{"formula": "AlCu₂PtSc₄ (112̄0)", "sg": "R3̄m, no. 166", "case": "slab thickness = 11.5 Å", "xc": "HISS", "work function [eV]": 3.70}
{"formula": "V2Sn3Se10", "sg": "C2/m", "case": "sheet, 1 layer", "xc": "HSE12s", "remark": "doubtful: this k-mesh is coarse for a metal", "work function [eV]": 6.49}
{"formula": "TiVMoPt", "sg": "F-43m", "case": "(110) surface, 4.3 Å film", "xc": "DFT (r2SCAN)", "work function [eV]": 4.42}
{"formula": "GeS", "case": "neutral Ge vacancy in a sheet, 32-atom cell", "xc": "DFT (r2SCAN)", "remark": "doubtful", "work function [eV]": 6.22}
{"formula": "ScPdGa", "sg": "Pnma", "case": "(001) surface, 11.2 Å film", "xc": "SOGGA", "work function [eV]": 4.44}
{"formula": "La3Cu", "sg": "P4/mmm", "case": "(110) surface, 7.7 Å film", "xc": "DFT (LDA)", "work function [eV]": 3.03}
{"formula": "Ti2ZnAl", "sg": "P4/mmm", "case": "(110) surface, 9.9 Å film", "xc": "MS1", "work function [eV]": 3.99}
{"formula": "Y4AuAl3", "sg": "P4/mmm", "case": "(110) surface, 10.1 Å film", "xc": "r²SCAN+SOC", "work function [eV]": 3.43}
{"formula": "Ca3Hf2TaN6", "sg": "C2/m", "case": "(100) surface, 20.8 Å film", "xc": "DFT-PBEsol", "remark": "doubtful", "work function [eV]": 2.01}
{"formula": "Ni₂CoMo (001)", "sg": "Cmcm, no. 63", "case": "slab thickness = 8.3 Å", "xc": "hybrid DFT (HSE06)", "work function [eV]": 5.14}
{"formula": "Rh₂NbCa (110)", "sg": "P4/mmm, no. 123", "case": "slab thickness = 11.1 Å", "xc": "rev-vdW-DF2", "work function [eV]": 3.69}
{"formula": "MoVNb₂ (110)", "sg": "F4̄3m, no. 216", "case": "slab thickness = 4.5 Å", "xc": "hybrid DFT (HSE06)", "work function [eV]": 4.46}
{"formula": "IrV₂C (112̄0)", "sg": "P6₃/mmc, no. 194", "case": "slab thickness = 4.2 Å", "xc": "vdW-DF-C09", "work function [eV]": 4.15}
{"formula": "AlZn₃V₃ (0001)", "sg": "P6₃/m, no. 176", "case": "slab thickness = 10.9 Å", "xc": "DFT (r2SCAN)", "work function [eV]": 4.53}
{"formula": "Al₅Ag₄ (010)", "sg": "P1̄, no. 2", "case": "slab thickness = 8.5 Å", "xc": "hybrid DFT (HSE06)", "work function [eV]": 4.16}
{"formula": "AgPt₄", "case": "thin film exposing the (101) face, parent-cubic {531} orientation, with a thickness of about 10 Å", "xc": "HISS", "work function [eV]": 5.09}
{"formula": "Mg2LaAs2", "case": "(10-11) film, about 10 Å thick (on the ordered crystal's own axes)", "xc": "hybrid DFT (HSE06)", "work function [eV]": 4.47}
{"formula": "LaYInGa", "sg": "P4mm", "case": "(110) surface, 5.2 Å film", "xc": "DFT-PBEsol", "work function [eV]": 3.07}
{"formula": "ScTeI", "case": "phosphorus-for-tellurium substitution in a sheet, 1/12 substitution", "xc": "DFT (r2SCAN)", "remark": "doubtful", "work function [eV]": 5.81}
{"formula": "AlYSi (110)", "sg": "I4₁md, no. 109", "case": "slab thickness = 5.7 Å", "xc": "DFT (r2SCAN)", "work function [eV]": 3.85}
{"formula": "Ir3Co", "sg": "Imm2", "case": "(100) surface, 6.7 Å film", "xc": "DFT (r2SCAN)", "remark": "doubtful", "work function [eV]": 4.74}
{"formula": "ReW₂S₅Se", "sg": "Cm, no. 8", "case": "freestanding sheet, layer number N = 1", "xc": "r²SCAN+D3(BJ)", "remark": "doubtful", "work function [eV]": 4.32}
{"formula": "MoVTaC₂ (112̄0)", "sg": "R3m, no. 160", "case": "slab thickness = 9.1 Å", "xc": "N12", "work function [eV]": 3.59}
{"formula": "B1 cerium antimonide (001)", "case": "slab thickness = 12.5 Å", "xc": "optPBE-vdW", "work function [eV]": 3.82}